compound & symmetry & method & net magnetization [Bohr magnetons per atom] \\
\hline
Sr4Ti4O11 & Amm2 & r²SCAN+U & 0.11 \\